r²SCAN predicts that substitutional indium on the hafnium site (In_Hf) in monoclinic HfO2 (charge -1, atom: Hf with 7 O at 1.99 to 2.27 Å, 3.9 Å from the defect) has a ground-state q_Bader(Hf) of 2.63 e and a Bader charge difference Δq of Hf (defective minus pristine crystal) of -0.02 e.

r²SCAN gives a pair made of a vacancy on the oxygen sublattice and hydrogen in an interstitial position (V_O–H_i) in ordered Hf0.5Zr0.5O2 (space group Pc, no. 7) (polar orthorhombic phase, Hf and Zr in alternate (001) planes, charge +1, on the O site with 2 Hf at 2.04 to 2.14 Å and 1 Zr at 2.17 Å, atom: Hf with 1 H at 2.10 Å and 6 O at 2.10 to 2.20 Å, 2.1 Å from the defect) (remark: the H fills the vacancy) a ground-state q_Bader(Hf) of 2.61 e and a Bader charge difference Δq of Hf (defective minus pristine crystal) of -0.05 e.

r2SCAN on r2SCAN+rVV10 geometries gives a Hf atom (in C2H8AlHfO3; bonded to 3 O, and to 2 O of the surface) of the adsorbed product of the step Hf-O-H* + AlMe3 → Hf-O-AlMe2* + CH4 (earlier: HfCl4 binds at O-H and loses Cl as HCl, then H2O replaces the grafted group's Cl with OH, releasing HCl (three times)) on α-cristobalite SiO2(101) surface with 4.9 single silanol groups per nm² (coverage 0.61 per nm²) (remark: the product may have lower forms) a ground-state partial charge on Hf from Bader analysis of 2.61 e, a Q_Bader of Hf (final state, incl. core-hole charge) of 2.77 e and a Bader electron gain ΔN of the adsorbate in response to core ionization (overestimates the transferred charge) of 0.33.